Calculated properties

Formula, Symmetry, System, Functional, Remark, Lattice thermal conductivity κL at 300 K for a boundary mean free path of 20 nm [W/(m K)], Lattice thermal conductivity κL at 300 K for a boundary mean free path of 100 nm [W/(m K)], Lattice thermal conductivity κL at 300 K for a boundary mean free path of 1000 nm [W/(m K)]
3C-silicon carbide, F-43m, "Te dopant on a C site (TeC), charge +2, no free-carrier scattering, 1e20 defects/cm³", PBEsol (partly with r2SCAN force constants) + T-matrix and Boltzmann transport, the same calculation in r2SCAN missed its lab check on dopants that give free carriers; the defect's scattering is probably a little low; may not be converged in the phonon mesh, 27.9, 57.9, 88.6